First-principles data

crystal; space group; theory; G-modulus [GPa]; E-modulus [GPa]
V₇Sn; I4/mmm; r2SCAN; 66; 172
GdCuAl; P-62m; r2SCAN; 48; 121